Compound, Space group, Functional, Result
Mg8Ir2Au, "C2/m, No. 12", r2SCAN, mean Bader effective charge QB of Mg 1.50 e; mean Bader effective charge QB of Ir -4.35 e; mean Bader effective charge QB of Au -3.32 e
CrRhAs2, "Pmn2_1, No. 31", r2SCAN, mean Bader effective charge QB of Cr 0.98 e; mean Bader effective charge QB of Rh -0.20 e; mean Bader effective charge QB of As -0.39 e
TiS5, "Cmcm, No. 63", r²SCAN+rVV10, mean Bader effective charge QB of Ti 1.76 e; mean Bader effective charge QB of S -0.35 e
BaPd4In2, I4/mcm, r2SCAN, mean Bader effective charge QB of Ba 1.26 e; mean Bader effective charge QB of Pd -0.56 e; mean Bader effective charge QB of In 0.50 e
CuAsTe, "C2/m, No. 12", r2SCAN, mean Bader effective charge QB of Cu 0.23 e; mean Bader effective charge QB of As -0.06 e; mean Bader effective charge QB of Te -0.17 e
Pt2CuB, "Cmcm, No. 63", r2SCAN, mean Bader effective charge QB of Pt -0.35 e; mean Bader effective charge QB of Cu 0.35 e; mean Bader effective charge QB of B 0.35 e
Au2SbP2, "C2/m, No. 12", r2SCAN, mean Bader effective charge QB of Au -0.12 e; mean Bader effective charge QB of Sb 0.51 e; mean Bader effective charge QB of P -0.14 e
La3Mg2Pt3, "P6_3/mcm, No. 193", r2SCAN, mean Bader effective charge QB of La 1.28 e; mean Bader effective charge QB of Mg 1.47 e; mean Bader effective charge QB of Pt -2.22 e
Ca2RhTiO6, P21/c, r2SCAN, mean Bader effective charge QB of Ca 1.61 e; mean Bader effective charge QB of Rh 1.64 e; mean Bader effective charge QB of Ti 2.31 e; mean Bader effective charge QB of O -1.19 e
Ca2Ni4SnSb3, P-4m2, r2SCAN, mean Bader effective charge QB of Ca 1.42 e; mean Bader effective charge QB of Ni -0.43 e; mean Bader effective charge QB of Sn 0.07 e; mean Bader effective charge QB of Sb -0.40 e
Sr5Rh2Bi, "I4/mcm, No. 140", r2SCAN, mean Bader effective charge QB of Sr 1.20 e; mean Bader effective charge QB of Rh -1.94 e; mean Bader effective charge QB of Bi -2.11 e
olivine-type Mn2SiSe4, -, r2SCAN, mean Bader effective charge QB of Mn 1.20 e; mean Bader effective charge QB of Si 2.21 e; mean Bader effective charge QB of Se -1.15 e
Pt5Au, "P4/mmm, No. 123", r2SCAN, mean Bader effective charge QB of Pt -0.01 e; mean Bader effective charge QB of Au 0.03 e
CaIr6Ga12, "R-3m, No. 166", r2SCAN, mean Bader effective charge QB of Ca 1.47 e; mean Bader effective charge QB of Ir -1.22 e; mean Bader effective charge QB of Ga 0.49 e
Mo5Sb4, "I4/m, No. 87", r2SCAN, mean Bader effective charge QB of Mo 0.26 e; mean Bader effective charge QB of Sb -0.33 e
Bi2CoPtO8, "Cmmm, No. 65", r²SCAN+U, mean Bader effective charge QB of Bi 2.56 e; mean Bader effective charge QB of Co 1.51 e; mean Bader effective charge QB of Pt 1.74 e; mean Bader effective charge QB of O -1.05 e
AgRuH2Cl8, "P-1, No. 2", r²SCAN+rVV10, mean Bader effective charge QB of Ag 0.71 e; mean Bader effective charge QB of Ru 1.53 e; mean Bader effective charge QB of H 0.39 e; mean Bader effective charge QB of Cl -0.38 e
TlAgMnCl5, "P-1, No. 2", r²SCAN+U+rVV10, mean Bader effective charge QB of Tl 0.80 e; mean Bader effective charge QB of Ag 0.80 e; mean Bader effective charge QB of Mn 1.48 e; mean Bader effective charge QB of Cl -0.62 e
BaSn(AsO4)2, "P-3, No. 147", r2SCAN, mean Bader effective charge QB of Ba 1.70 e; mean Bader effective charge QB of Sn 2.69 e; mean Bader effective charge QB of As 2.84 e; mean Bader effective charge QB of O -1.26 e
Hf4Rh7Ge6, Im-3m, r2SCAN, mean Bader effective charge QB of Hf 1.81 e; mean Bader effective charge QB of Rh -0.84 e; mean Bader effective charge QB of Ge -0.22 e
filled skutterudite CeOs4As12, -, r2SCAN, mean Bader effective charge QB of Ce 1.68 e; mean Bader effective charge QB of Os -0.14 e; mean Bader effective charge QB of As -0.09 e
Gd2RuOsP2O2, "P-4m2, No. 115", r2SCAN, mean Bader effective charge QB of Gd 2.05 e; mean Bader effective charge QB of Ru -0.13 e; mean Bader effective charge QB of Os -0.30 e; mean Bader effective charge QB of P -0.47 e; mean Bader effective charge QB of O -1.36 e
Nb6VMo, I4/mmm, r2SCAN, mean Bader effective charge QB of Nb 0.09 e; mean Bader effective charge QB of V 0.31 e; mean Bader effective charge QB of Mo -0.85 e
Ti2Ir3Al, "Cmmm, No. 65", r2SCAN, mean Bader effective charge QB of Ti 1.57 e; mean Bader effective charge QB of Ir -1.76 e; mean Bader effective charge QB of Al 2.14 e
Rb2PbHfTe4, "P2/m, No. 10", r²SCAN+rVV10, mean Bader effective charge QB of Rb 0.77 e; mean Bader effective charge QB of Pb 0.77 e; mean Bader effective charge QB of Hf 1.89 e; mean Bader effective charge QB of Te -1.05 e
Mg2Ru5AlB2, P4/mbm, r2SCAN, mean Bader effective charge QB of Mg 1.62 e; mean Bader effective charge QB of Ru -0.92 e; mean Bader effective charge QB of Al 1.87 e; mean Bader effective charge QB of B -0.26 e
Sr11P10, "I4/mmm, No. 139", r²SCAN+rVV10, mean Bader effective charge QB of Sr 1.38 e; mean Bader effective charge QB of P -1.52 e
WRh6Pt, "C2/m, No. 12", r2SCAN, mean Bader effective charge QB of W 1.15 e; mean Bader effective charge QB of Rh -0.13 e; mean Bader effective charge QB of Pt -0.36 e
Zr3O3N2, "Cmc2_1, No. 36", r2SCAN, mean Bader effective charge QB of Zr 2.53 e; mean Bader effective charge QB of O -1.38 e; mean Bader effective charge QB of N -1.72 e
RbInHfCl6, P-31c, r²SCAN+rVV10, mean Bader effective charge QB of Rb 0.89 e; mean Bader effective charge QB of In 0.85 e; mean Bader effective charge QB of Hf 2.50 e; mean Bader effective charge QB of Cl -0.71 e
ordered Fr2Te0.5Se0.5, "P4/mmm, No. 123", r²SCAN+rVV10, mean Bader effective charge QB of Fr 0.73 e; mean Bader effective charge QB of Te -1.44 e; mean Bader effective charge QB of Se -1.48 e
Ti2Rh5ZnB2, "P4/mbm, No. 127", r2SCAN, mean Bader effective charge QB of Ti 1.54 e; mean Bader effective charge QB of Rh -0.66 e; mean Bader effective charge QB of Zn 0.32 e; mean Bader effective charge QB of B -0.05 e